Computed values

CoFe(100) surface (Cmmm, orthorhombic), 9.7 Å film
functional: EAM (force field)
γ_surf: 2.0 J m⁻²

Cu4TiS4 (I-42m), (001) surface, 16.0 Å film
functional: DFT (PBE)
γ_surf: 0.3 J m⁻²

chalcopyrite AgGaS2(110) surface, 4.1 Å film
functional: DFT (r2SCAN)
γ_surf: 0.4 J m⁻²

Zr3C2(0001) surface (R-3c, rhombohedral), 5.4 Å film
functional: vdW-DF-C09
remark: doubtful: it includes the strain energy of another functional's geometry
γ_surf: 2.9 J m⁻²

GaAl2NAs2(100) surface (Imm2, orthorhombic), 7.6 Å film
functional: PET-OMAD-S (machine-learned potential)
γ_surf: 0.7 J m⁻²

ScCoTe (F-43m), (110) surface, 8.6 Å film
functional: PET-OMat-S (machine-learned potential)
γ_surf: 1.1 J m⁻²

In2GaAs2Sb(010) surface (Imm2, orthorhombic), 6.4 Å film
functional: PET-MAD-S 1.6 (machine-learned potential)
γ_surf: 0.6 J m⁻²

HfZrSi4 (Pmma), (100) surface, 7.3 Å film
functional: vdW-DF-C09
remark: doubtful: it includes the strain energy of another functional's geometry
γ_surf: 1.9 J m⁻²

NiFe(11-20) surface (R-3m, rhombohedral), 3.7 Å film
functional: EAM (force field)
γ_surf: 1.9 J m⁻²

Cd2ZnTe3 (P3m1), (11-20) surface, 6.7 Å film
functional: PW91
remark: doubtful: it includes the strain energy of another functional's geometry
γ_surf: 0.3 J m⁻²

YScN2(110) surface (P4/mmm, tetragonal), 11.8 Å film
functional: WC
remark: doubtful: it includes the strain energy of another functional's geometry
γ_surf: 1.1 J m⁻²

ordered Hf0.5Ti0.5Ge0.5Si1.5(100) surface (C2, monoclinic), 4.3 Å film
functional: DFT (LDA)
remark: doubtful: it includes the strain energy of another functional's geometry
γ_surf: 1.7 J m⁻²

CoAg(11-20) surface (P-6m2, hexagonal), 9.3 Å film
functional: DFT (PBEsol)
γ_surf: 1.2 J m⁻²

Co2HfSi2(100) surface (I4/mmm, tetragonal), 7.4 Å film
functional: MACE-MPA-0 (machine-learned potential)
γ_surf: 2.4 J m⁻²

NiAs-type CrSb(11-20) surface, 4.0 Å film
functional: DFT (LDA)
remark: doubtful: it includes the strain energy of another functional's geometry
γ_surf: 1.0 J m⁻²

CaAl2Si2(11-20) surface (P-3m1, trigonal), 8.3 Å film
functional: DFT (r2SCAN)
remark: doubtful: it includes the strain energy of another functional's geometry
γ_surf: 1.0 J m⁻²

LaRhSi3(100) surface (I4mm, tetragonal), 4.2 Å film
functional: DFT (PBE)
remark: doubtful: it includes the strain energy of another functional's geometry
γ_surf: 1.2 J m⁻²

Fe5Ni (R-3m), (11-20) surface, 3.9 Å film
functional: MEAM (force field)
γ_surf: 1.4 J m⁻²

Ba2CuO3(100) surface (Immm, orthorhombic), 7.6 Å film
functional: SevenNet-l3i5 (machine-learned potential)
γ_surf: 0.9 J m⁻²

C14 Laves phase ZrRu2(10-10) surface, 13.3 Å film
functional: DFT (PBE)
remark: doubtful: it includes the strain energy of another functional's geometry
γ_surf: 2.6 J m⁻²

CoNiAlAs (Pmc21), (010) surface, 5.7 Å film
functional: AM05
remark: doubtful: it includes the strain energy of another functional's geometry
γ_surf: 2.5 J m⁻²

WOS (Cmmm), (100) surface, 10.4 Å film
functional: PET-MAD-S 1.6 (machine-learned potential)
γ_surf: 0.6 J m⁻²

ordered Ga0.5Al0.5Bi(11-20) surface (P3m1, trigonal), 8.9 Å film
functional: RPBE
remark: doubtful: it includes the strain energy of another functional's geometry
γ_surf: 0.2 J m⁻²

LiAlO2 (P41212), (001) surface, 9.4 Å film
functional: rigid-ion Morse (force field)
γ_surf: 2.0 J m⁻²